Calculated properties

r2SCAN with HSE06's shift predicts that melt-quenched amorphous Si$_{41}$Te$_{59}$ (remark: a learned potential made the glass) has a n(1550 nm) of 3.051.
r²SCAN gives a-B$_{33}$Fe$_{67}$ (remark: a learned potential made the glass) a specific mass of 7.07 g cm⁻³.
r²SCAN gives a-Ni$_{0.75}$P$_{0.25}$ (remark: a learned potential made the glass) a constant-volume specific heat (harmonic approximation, 100 K) of 0.244 J/g·K, a constant-volume specific heat (harmonic approximation, 150 K) of 0.333 J/g·K, a constant-volume specific heat (harmonic approximation, 200 K) of 0.384 J/g·K, a constant-volume specific heat (harmonic approximation, 250 K) of 0.413 J/g·K, a constant-volume specific heat (harmonic approximation, 300 K) of 0.432 J/g·K and a constant-volume specific heat (harmonic approximation, 400 K) of 0.452 J/g·K.
r2SCAN with HSE06's shift predicts that amorphous Ge37As30S33 (remark: a learned potential made the glass) has a n(1550 nm) of 3.507.
r2SCAN+rVV10 predicts that melt-quenched amorphous Nb$_{2}$O$_{5}$-BaO-TeO$_{2}$ (19 mol% Nb$_{2}$O$_{5}$ and 10.7 mol% BaO, balance TeO$_{2}$) (remark: a learned potential made the glass; this method failed its lab check; its conductivities tend to be low) has an Allen–Feldman κ at 100 K of 0.297 W/(m K), an Allen–Feldman κ at 150 K of 0.390 W/(m K), an Allen–Feldman κ at 200 K of 0.455 W/(m K), an Allen–Feldman κ at 250 K of 0.503 W/(m K), an Allen–Feldman κ at 400 K of 0.581 W/(m K) and an Allen–Feldman κ at 500 K of 0.607 W/(m K).
r2SCAN+rVV10 predicts that melt-quenched amorphous ZrO$_{2}$-HfO$_{2}$-La$_{2}$O$_{3}$ (33.3 mol% HfO$_{2}$ and 11.1 mol% La$_{2}$O$_{3}$, balance ZrO$_{2}$) (remark: a learned potential made the glass) has a specific mass of 6.84 g cm⁻³.
r2SCAN+rVV10 gives melt-quenched amorphous In$_{0.67}$Ga$_{0.33}$O$_{1.5}$ (remark: a learned potential made the glass) a mean Born charge of Ga of 2.95 e, a mean Born charge of In of 3.24 e and a mean Born charge of O of -2.10 e.
r²SCAN predicts that melt-quenched amorphous Hf$_{0.5}$Al$_{0.24}$La$_{0.17}$Sr$_{0.09}$O$_{x}$N$_{y}$ (N/(N+O) = 0.2) (remark: a learned potential made the glass) has a total dielectric constant (electronic + ionic) of 18.355.
r2SCAN+rVV10 predicts that amorphous In55Zn24Sn21 oxide (remark: a learned potential made the glass) has a minimum thermal conductivity at 300 K (Cahill-Pohl model) of 0.90 W/(m K), a high-temperature limit of the Cahill-Pohl minimum thermal conductivity of 1.0 W/(m K), a longitudinal sound velocity of 4.94 km/s and a transverse elastic wave velocity of 2.49 km/s.
r2SCAN+rVV10 predicts that melt-quenched amorphous B$_{0.47}$N$_{0.41}$H$_{0.12}$ (2.816 g/cc) (remark: a learned potential made the glass; the glass is under strong stress) has a pressure in the simulation cell of 10.3 GPa.
r2SCAN+rVV10 predicts that melt-quenched amorphous Ge$_{36}$Sb$_{31}$Te$_{33}$ (remark: a learned potential made the glass) has a specific mass of 5.79 g cm⁻³.
r2SCAN+rVV10 predicts that melt-quenched amorphous Ta$_{0.76}$La$_{0.24}$O$_{2.26}$ (remark: a learned potential made the glass) has an electronic dielectric constant ε$_{el}$ of 4.26 and a static dielectric constant (electronic + ionic) of 22.5.
r²SCAN predicts that melt-quenched amorphous Al$_{2}$O$_{3}$-SiO$_{2}$-CaO (42.1 mol% SiO$_{2}$ and 7.5 mol% CaO, balance Al$_{2}$O$_{3}$) (remark: a learned potential made the glass) has a total dielectric constant (electronic + ionic) of 7.117.
HSE gives the point defect Au$_{i}$ in melt-quenched amorphous Hf$_{0.3333}$O$_{0.6667}$ (mean across sites) (remark: this method missed its lab check; a learned potential made the glass) a vertical trap level above the valence band edge for q = +1 → +2 of -0.02 eV, a +1 → +2 charge transition level below the conduction band bottom, atoms fixed in the relaxed structure of charge state +1 of 5.66 eV, a vertical trap level above the valence band edge for q = +1 → 0 of 5.37 eV, a +1 → 0 charge transition level below the conduction band bottom, atoms fixed in the relaxed structure of charge state +1 of 0.26 eV, a vertical trap level above the valence band edge for q = 0 → +1 of 2.09 eV and a 0 → +1 charge transition level below the conduction band bottom, atoms fixed in the relaxed structure of charge state 0 of 3.56 eV.
r2SCAN+rVV10 gives melt-quenched amorphous HfO$_{2}$-Ta$_{2}$O$_{5}$ (25.8 mol% Ta$_{2}$O$_{5}$, balance HfO$_{2}$) (remark: a learned potential made the glass; this method failed its lab check; its conductivities tend to be low) an Allen-Feldman thermal conductivity at 300 K of 0.761 W/(m K) and a thermal diffusivity κ/(ρc) at 300 K of 0.316 mm²/s.
r2SCAN+rVV10 gives melt-quenched amorphous La$_{2}$O$_{3}$-doped TiO$_{2}$ (22.7 mol% La$_{2}$O$_{3}$) (remark: a learned potential made the glass; this method failed its lab check; its conductivities tend to be low) an Allen–Feldman κ at 600 K of 1.00 W/(m K).